Simulation summary

Au$_{2}$Ru$_{3}$Hf$_{4}$Na(001) surface [P4/mmm, #123] by DFT (r2SCAN) -> E$_{surf}$ 0.63 J/m^2
ThGeS(001) surface [I4/mmm, #139] by r²SCAN+rVV10 -> E$_{surf}$ 0.77 J/m^2